{"formula": "Ni2Al3", "sg": "P-3m1", "case": "randomly placed interstitial O atoms, 12.0 per 100 lattice sites, begun near sites of Ni, with those atoms pushed between the sites instead", "xc": "LDA on PBEsol geometries", "remark": "not fully relaxed", "change in energy per interstitial (if begun instead on the site that a learned potential chose) [eV]": 0.79, "change in energy per interstitial (if begun instead on the site that a DFT search chose) [eV]": 0.57}